Formula & Space group & Functional & Calculated E$_{gap}$ [eV] \\
\hline
Ba$_{10}$Ru$_6$O$_{31}$ & P31m & HSE06 & 1.17 \\
K$_2$LiAsO$_4$ & Pbca & HSE06 & 5.45 \\
Li2In4AlAs3Se4 & C2 & r²SCAN+rVV10 & 0.88 \\
Co$_2$AlRh$_3$S$_8$ & R-3m & HSE06 & 1.59 \\